DFT results

An O atom (bonded to 2 In and 1 Zn; 3.08 Å from the defect) at interstitial H (charge -1; as H on metal; nearest metals In at 1.8 Å, In at 2.0 Å, Ga at 2.8 Å, Zn at 3.3 Å and Zn at 3.4 Å) in amorphous In-Ga-Zn oxide (In:Ga:Zn = 4:2:3) was studied in LAK on r²SCAN geometries (remark: such values missed their lab check; a learned potential made the glass; usually not the lowest form at this charge; includes a lasting rearrangement of the glass), where its ¹⁷O quadrupole coupling constant (C_Q) equals 4.24 MHz. SiClN(C(CH3)(NCH(CH3)2))(CH(CH3)2)* decomposition to SiCl* and iPr-amd* on CoSi(100) with Co/Si termination (iPr-amd: N,N'-diisopropylacetamidinate) was studied in harmonic transition-state theory on optB88-vdW//rev-vdW-DF2 (remark: the same calculation in rev-vdW-DF2 missed its lab check on barriers), where its log₁₀ of the forward rate constant kf (s⁻¹) at 200 °C equals 11.2, its log₁₀ of the forward rate constant kf (s⁻¹) at 300 °C equals 11.5, its log₁₀ of the forward rate constant kf (s⁻¹) at 400 °C equals 11.6 and its log10 of the site-normalized backward rate constant in s⁻¹ at unit coverages, 300 °C equals 7.8. Within r²SCAN ΔSCF on HSE06 geometries, a Si atom (bonded to 1 O at 1.71 Å and 3 Si at 2.33 to 2.41 Å; 4.4 Å from the defect's centre; 2.7 Å into the Si from the interface) at a regular Si-Si bond with added H (charge +1; 1.9 Å into the Si from the interface) in a stack of Si(001) with an overlayer of SiO2 (model 2) (remark: atoms' shifts narrowly missed their lab check; one small model of the interface; the frozen core made Si's shifts 12% too large in test molecules) is found to have a Si 2p XPS chemical shift from the mean binding energy inside the defect-free silicon of 1.41 eV. A Zn atom (bonded to 4 O; 2.32 Å from the defect) at an O vacancy (charge 0; the missing O was bonded to 1 In and 3 Zn; nearest metals In at 1.7 Å, Zn at 2.0 Å, Zn at 2.3 Å, Zn at 2.5 Å and Zn at 3.4 Å) in amorphous In-Ga-Zn-O (In:Ga:Zn = 3:1:2) was studied in HSE06 on r²SCAN geometries (remark: such values missed their lab check; a learned potential made the glass; it may ionize in a larger cell), where its C_Q(⁶⁷Zn) equals 34.3 MHz. Within r²SCAN+rVV10, initially bare a-Al2O3 with 14.4 HCl adsorbed per nm² (1.11 nm² supercell) (remark: a rebuilt layer, which a real surface needn't reach; one patch of a glass that a learned potential made) is found to have an average Bader charge, before surface modification, on surface Al atoms that receive 1 added Cl of 2.57 e, a post-modification mean Bader charge of surface Al bound to 1 added Cl of 2.57 e, a mean Al–O back-bond length before modification, for back bonds that stay intact, surface Al bonded to 1 of the added Cl of 1.762 Å and a dbb(Al–O), mean over intact back bonds, after modification, surface Al bonded to 1 added Cl of 1.829 Å. Within rev-vdW-DF2, the loss of one H atom from adsorbed CH3C(C)CH2 to the Ru(10-11) surface, leaving CH3C(C)CH* and H* (remark: not checked against measurements) is found to have a ΔEr (each adsorbed species calculated separately) of -0.47 eV. An O atom (bonded to 2 In and 1 Ga; 3.82 Å from the defect) at an O vacancy holding one H (charge +1; as H on metal; the missing O was bonded to 4 In; nearest metals In at 2.0 Å, In at 2.4 Å, In at 2.5 Å, In at 2.6 Å and In at 3.2 Å) in amorphous In-Ga-O with In:Ga = 3:1 was studied in HSE06 on r²SCAN geometries (remark: such values missed their lab check; a learned potential made the glass), where its ¹⁷O quadrupole coupling constant (C_Q) equals 3.41 MHz. A surface W atom (bonded to H and 10 W, and to C of the adsorbate; level with the adsorbate-free surface's top heavy atom) beside reacted thiophene (split into C4H4 (on W) and S (on W)) on clean W(110) surface (adsorbed at an areal density of 0.88/nm²) was studied in PBEsol ΔSCF on r²SCAN+rVV10 geometries (remark: its lab check passed, but had no case like this; other products may be lower), where its W 4f7/2 binding energy (referenced to the Fermi level, calibrated to one measured line) equals 31.27 eV and its XPS chemical shift of W 4f7/2 from the substrate component equals -0.12 eV. The reaction AsH3 → AsH2* + H* (opening one of the surface's Si-O bonds) on dried a-SiO2 substrate with strained Si exposed at the surface and free OH at 1.4 groups/nm² (surface cell area 1.45 nm²) was studied in r²SCAN+rVV10 (remark: this method missed its lab check on barriers; one patch of a glass that a learned potential made; the slab has a lower form), where its reaction barrier from the adsorbed state equals 1.31 eV and its TS energy relative to separated reactants equals 0.90 eV. Within LC-ωPBE-D3(BJ)/SMD//B3LYP-D4, the aqueous cleavage of the Al-O bond of Al(OH)2(H2O)-OSi(OH)3 (a cluster model of a silicate of Al) by acetic acid (3 added explicit waters, c(etchant) = 1 mol/L, via initial addition of the new group to the metal) (remark: this method missed its lab check; the metal has fewer neighbors than in many solids, so may react far more easily than its film; the metal may hold too few waters; ωB97M-V's barriers on metals are below measured ones; forms with a further bridge, which can be much lower, were left out) is found to have an activation free energy at 25 °C (largest rise from the reactants or any earlier minimum, on or off the pathway) of 41.5 kJ/mol and a log10 of the Eyring rate constant per bond (s⁻¹) at 25 °C and 1 M etchant of 5.5. one V atom on suspended single-layer 1H-MoSe2 with two vertically aligned Se vacancies, one per face was studied in RPBE on r²SCAN+rVV10 geometries (remark: not checked against measurements; leaving the opening costs more), where its through-sheet diffusion barrier from where the atom lands equals 1.59 eV. Within r²SCAN+rVV10//rev-vdW-DF2, the adsorbed-state dissociation Ni(CH3CH(CH2)NC(CH3)NCH(CH3)CH3)* → Ni* + CH3CH(CH2)NC(CH3)NCH(CH3)CH3* on NiAl(110) terminated by both Al and Ni (remark: the same calculation in rev-vdW-DF2 missed its lab check; the saddle has no imaginary mode on a rigid slab) is found to have an energy barrier for the surface reaction from the adsorbed initial state of 0.56 eV. Within rev-vdW-DF2//r²SCAN+rVV10, the reaction W(CO)6 → W(CO)5* + CO* at a full inhibitor layer of butanethiol (bound by BuSH → C4H9S* + ½ H2; 5.6 per nm²), less one molecule per cell, on bare TiN(100) slab (surface cell area 1.78 nm²) (remark: not checked against measurements; an unconfirmed saddle; the reference layer relaxed to a lower form) is found to have a TS energy relative to separated reactants of 2.69 eV and an ETS(inhibited) − ETS(uninhibited), each at its best site of 3.29 eV. Within RPBE//rev-vdW-DF2, the reaction Al(acac)(CH3)* → Al(CH3)* + acac* on Ni(111) (acac: acetylacetonate) is found to have an energy barrier for the surface reaction from the adsorbed initial state of 1.11 eV. Within DFT (r2SCAN), hexagonal Ti3SiC2 (space group No. 194) is found to have an average Bader charge of Ti of 1.62 e, an average Bader charge of Si of -1.04 e and an average Bader charge of C of -1.92 e. the reaction Mo(HI)N* → MoN* + HI* on Mo/N-terminated β-Mo2N(001) was studied in r²SCAN+rVV10//rev-vdW-DF2 (remark: the same calculation in rev-vdW-DF2 missed its lab check), where its energy barrier for the surface reaction from the adsorbed initial state equals 0.42 eV.